First-principles data

initially bare amorphous InGaZnO4, then modified (added HF: 7.7 per nm²), recoil ejection of H2O from the surface, kick along the outward normal to the group H2O as a whole, which has 1 O-Zn bond to the surface and whose O lies 0.65 Å below the highest atom, 1.16 nm² cell at 0 K / r²SCAN molecular dynamics (remark: not checked against measurements; may be off, as the trajectory didn't conserve energy well; a learned potential made the glass) / kinetic energy left in the outward centre-of-mass motion of H$_{2}$O once free of the surface, estimated for a recoil of 1.765 eV 0.09 eV